Computed values

formula  space group  system  theory  remark  thermoelectric power at 900 K and a carrier density of 1e+18 cm⁻³ [μV K⁻¹]  thermoelectric power at 900 K and a carrier density of 1e+19 cm⁻³ [μV K⁻¹]  thermoelectric power at 900 K and a carrier density of 1e+20 cm⁻³ [μV K⁻¹]  thermoelectric power at 900 K and a carrier density of 1e+21 cm⁻³ [μV K⁻¹]
LaInS3  #62  conduction-band electrons  r²SCAN with spin–orbit coupling  -  -630  -436  -241  -64
SbO2F  #9  hole transport  HSE06 with spin–orbit coupling  The holes are so heavy that they may hop rather than move in bands, which the calculation assumes  909  711  512  314
MgSiP2  #33  hole transport  HSE06 with spin–orbit coupling  -  680  483  297  156
Pt5InAs  P4/mmm  electrons  HSE06 with spin–orbit coupling  -  -6  -6  -7  -17